- ramsdellite manganese dioxide: r2SCAN+U EFG V_zz (Mn) 0.93 ×10²¹ V/m², electric field gradient asymmetry η at the manganese nucleus 0.34, size of the Mn NMR quadrupolar coupling C_Q 7.40 MHz, max. NQR freq. (Mn) 2.17 MHz
- La8PdAu2 in C2/m: r2SCAN EFG V_zz (Pd) 4.80 ×10²¹ V/m², electric field gradient asymmetry η at the palladium nucleus 0.83, size of the Pd NMR quadrupolar coupling C_Q 76.6 MHz, max. NQR freq. (Pd) 20.8 MHz
- Tl2GeAs2S6 in P-3: r2SCAN+rVV10 EFG V_zz (As) -18.6 ×10²¹ V/m², electric field gradient asymmetry η at the arsenic nucleus 0.00, size of the As NMR quadrupolar coupling C_Q 140 MHz, max. NQR freq. (As) 70.0 MHz, EFG V_zz (S) -15.1 ×10²¹ V/m², electric field gradient asymmetry η at the sulfur nucleus 0.90
- Y5Pd2Ga4 in Pbam: r2SCAN EFG V_zz (Pd) 15.3 ×10²¹ V/m², electric field gradient asymmetry η at the palladium nucleus 0.49, size of the Pd NMR quadrupolar coupling C_Q 244 MHz, max. NQR freq. (Pd) 70.3 MHz
- La3CSe2 in C2/c: r2SCAN+rVV10 EFG V_zz (C) 1.18 ×10²¹ V/m², electric field gradient asymmetry η at the carbon nucleus 0.30, EFG V_zz (Se) 1.53 ×10²¹ V/m², electric field gradient asymmetry η at the selenium nucleus 0.89
- Ni2AlSi in P21: r2SCAN EFG V_zz (Al) -1.46 ×10²¹ V/m², electric field gradient asymmetry η at the aluminum nucleus 0.07, size of the Al NMR quadrupolar coupling C_Q 5.17 MHz, max. NQR freq. (Al) 1.55 MHz, EFG V_zz (Si) -2.50 ×10²¹ V/m², electric field gradient asymmetry η at the silicon nucleus 0.13
- Mg6GaBi3 in Pbam: r2SCAN+rVV10 EFG V_zz (Ga) 18.3 ×10²¹ V/m², electric field gradient asymmetry η at the gallium nucleus 0.23, size of the Ga NMR quadrupolar coupling C_Q 75.7 MHz, max. NQR freq. (Ga) 38.2 MHz
- Sc3O2F5 in Pnma: r2SCAN EFG V_zz (O) -0.84 ×10²¹ V/m², electric field gradient asymmetry η at the oxygen nucleus 0.99, size of the O NMR quadrupolar coupling C_Q 0.519 MHz, max. NQR freq. (O) 0.138 MHz
- Na2CrTi2Se6 in P-1: r2SCAN EFG V_zz (Na) -0.39 ×10²¹ V/m², electric field gradient asymmetry η at the sodium nucleus 0.44, size of the Na NMR quadrupolar coupling C_Q 0.979 MHz, max. NQR freq. (Na) 0.505 MHz, EFG V_zz (Cr) 1.81 ×10²¹ V/m², electric field gradient asymmetry η at the chromium nucleus 0.65
- YRh4CuGa2 in P4/mmm: r2SCAN EFG V_zz (Y) 1.23 ×10²¹ V/m², electric field gradient asymmetry η at the yttrium nucleus 0.00, EFG V_zz (Rh) -2.57 ×10²¹ V/m², electric field gradient asymmetry η at the rhodium nucleus 0.52, EFG V_zz (Cu) 1.06 ×10²¹ V/m², electric field gradient asymmetry η at the copper nucleus 0.00
- Ti4Fe2Ga5 in P2/m: r2SCAN EFG V_zz (Fe) -3.04 ×10²¹ V/m², electric field gradient asymmetry η at the iron nucleus 0.55
- Sr2YHfAs4 in P2/m: r2SCAN+rVV10 EFG V_zz (Y) 0.88 ×10²¹ V/m², electric field gradient asymmetry η at the yttrium nucleus 0.71, EFG V_zz (Hf) -4.47 ×10²¹ V/m², electric field gradient asymmetry η at the hafnium nucleus 0.20, size of the Hf NMR quadrupolar coupling C_Q 364 MHz, max. NQR freq. (Hf) 77.7 MHz
- RuI2Br in Ama2: r2SCAN+rVV10 EFG V_zz (Ru) 3.24 ×10²¹ V/m², electric field gradient asymmetry η at the ruthenium nucleus 0.58, size of the Ru NMR quadrupolar coupling C_Q 36.0 MHz, max. NQR freq. (Ru) 10.2 MHz, EFG V_zz (Br) -33.9 ×10²¹ V/m², electric field gradient asymmetry η at the bromine nucleus 0.18
- ScSb3S6 in P21/m: r2SCAN+rVV10 EFG V_zz (Sc) 0.64 ×10²¹ V/m², electric field gradient asymmetry η at the scandium nucleus 0.40, size of the Sc NMR quadrupolar coupling C_Q 3.43 MHz, max. NQR freq. (Sc) 0.722 MHz
- MgFeRhO4 in P4122: r2SCAN+U EFG V_zz (Rh) -0.80 ×10²¹ V/m², electric field gradient asymmetry η at the rhodium nucleus 0.17
- BaMg6Bi4 in I4/mmm: r2SCAN+rVV10 EFG V_zz (Ba) 0.54 ×10²¹ V/m², electric field gradient asymmetry η at the barium nucleus 0.00, size of the Ba NMR quadrupolar coupling C_Q 3.05 MHz, max. NQR freq. (Ba) 1.53 MHz
- La2MgIn in P4/mmm: r2SCAN EFG V_zz (La) 6.39 ×10²¹ V/m², electric field gradient asymmetry η at the lanthanum nucleus 0.07, size of the La NMR quadrupolar coupling C_Q 31.9 MHz, max. NQR freq. (La) 6.82 MHz, EFG V_zz (Mg) -0.35 ×10²¹ V/m², electric field gradient asymmetry η at the magnesium nucleus 0.00
- TaNb2Sb in P42/mmc: r2SCAN EFG V_zz (Ta) -7.07 ×10²¹ V/m², electric field gradient asymmetry η at the tantalum nucleus 0.00, size of the Ta NMR quadrupolar coupling C_Q 542 MHz, max. NQR freq. (Ta) 116 MHz, EFG V_zz (Nb) 1.18 ×10²¹ V/m², electric field gradient asymmetry η at the niobium nucleus 0.44
- HfRh3 in Pm-3m: r2SCAN EFG V_zz (Hf) 0.00 ×10²¹ V/m², EFG V_zz (Rh) -3.83 ×10²¹ V/m², electric field gradient asymmetry η at the rhodium nucleus 0.00
- LiSrLa7Co2O16 in P1: r2SCAN+U EFG V_zz (Li) 0.044 ×10²¹ V/m², electric field gradient asymmetry η at the lithium nucleus 0.47, size of the Li NMR quadrupolar coupling C_Q 0.043 MHz, max. NQR freq. (Li) 0.022 MHz, EFG V_zz (Sr) 3.23 ×10²¹ V/m², electric field gradient asymmetry η at the strontium nucleus 0.58
- Ti4Ta2Mo in P-1: r2SCAN EFG V_zz (Ta) -7.11 ×10²¹ V/m², electric field gradient asymmetry η at the tantalum nucleus 0.41, size of the Ta NMR quadrupolar coupling C_Q 545 MHz, max. NQR freq. (Ta) 115 MHz, EFG V_zz (Mo) 5.88 ×10²¹ V/m², electric field gradient asymmetry η at the molybdenum nucleus 0.86
- Sc4HfP5 in Immm: r2SCAN EFG V_zz (Hf) -3.95 ×10²¹ V/m², electric field gradient asymmetry η at the hafnium nucleus 0.96, size of the Hf NMR quadrupolar coupling C_Q 322 MHz, max. NQR freq. (Hf) 62.1 MHz
- Ni(NH3)2C2O4 in C2/c: r2SCAN+U+rVV10 EFG V_zz (N) -5.47 ×10²¹ V/m², electric field gradient asymmetry η at the nitrogen nucleus 0.08, size of the N NMR quadrupolar coupling C_Q 2.70 MHz, max. NQR freq. (N) 2.08 MHz
- ordered AuGa0.5Al0.5 in R3m: r2SCAN EFG V_zz (Ga) -3.23 ×10²¹ V/m², electric field gradient asymmetry η at the gallium nucleus 0.00, size of the Ga NMR quadrupolar coupling C_Q 13.3 MHz, max. NQR freq. (Ga) 6.67 MHz, EFG V_zz (Al) -1.41 ×10²¹ V/m², electric field gradient asymmetry η at the aluminum nucleus 0.00
- LaY2In in Immm: r2SCAN EFG V_zz (La) -5.71 ×10²¹ V/m², electric field gradient asymmetry η at the lanthanum nucleus 0.25, size of the La NMR quadrupolar coupling C_Q 28.4 MHz, max. NQR freq. (La) 6.06 MHz, EFG V_zz (Y) 4.95 ×10²¹ V/m², electric field gradient asymmetry η at the yttrium nucleus 0.81
- SrAlAs in Pnma: r2SCAN+rVV10 EFG V_zz (Sr) 3.17 ×10²¹ V/m², electric field gradient asymmetry η at the strontium nucleus 0.21, size of the Sr NMR quadrupolar coupling C_Q 23.4 MHz, max. NQR freq. (Sr) 3.89 MHz, EFG V_zz (Al) 2.64 ×10²¹ V/m², electric field gradient asymmetry η at the aluminum nucleus 0.47
- Ta2RhAl3 in P63/mmc: r2SCAN EFG V_zz (Ta) -5.31 ×10²¹ V/m², electric field gradient asymmetry η at the tantalum nucleus 0.00, size of the Ta NMR quadrupolar coupling C_Q 407 MHz, max. NQR freq. (Ta) 87.3 MHz, EFG V_zz (Rh) 2.91 ×10²¹ V/m², electric field gradient asymmetry η at the rhodium nucleus 0.00
- LiCuPu2O8 in Cmmm: r2SCAN+U EFG V_zz (Li) -0.23 ×10²¹ V/m², electric field gradient asymmetry η at the lithium nucleus 0.01, size of the Li NMR quadrupolar coupling C_Q 0.220 MHz, max. NQR freq. (Li) 0.110 MHz, EFG V_zz (Cu) 13.5 ×10²¹ V/m², electric field gradient asymmetry η at the copper nucleus 0.33
- amblygonite (LiAl(PO4)F): r2SCAN EFG V_zz (Li) -0.132 ×10²¹ V/m², electric field gradient asymmetry η at the lithium nucleus 0.92, size of the Li NMR quadrupolar coupling C_Q 0.128 MHz, max. NQR freq. (Li) 0.072 MHz, EFG V_zz (P) -0.56 ×10²¹ V/m², electric field gradient asymmetry η at the phosphorus nucleus 0.90
- Tl2YNpSe4 in P2/m: r2SCAN+rVV10 EFG V_zz (Y) 1.05 ×10²¹ V/m², electric field gradient asymmetry η at the yttrium nucleus 0.10
- CaPd in Pnma: r2SCAN EFG V_zz (Ca) -1.64 ×10²¹ V/m², electric field gradient asymmetry η at the calcium nucleus 0.51, size of the Ca NMR quadrupolar coupling C_Q 1.62 MHz, max. NQR freq. (Ca) 0.337 MHz, EFG V_zz (Pd) 4.56 ×10²¹ V/m², electric field gradient asymmetry η at the palladium nucleus 0.59
- Ba2CuGa5 in Cmcm: r2SCAN EFG V_zz (Cu) 8.26 ×10²¹ V/m², electric field gradient asymmetry η at the copper nucleus 0.58, size of the Cu NMR quadrupolar coupling C_Q 44.0 MHz, max. NQR freq. (Cu) 23.2 MHz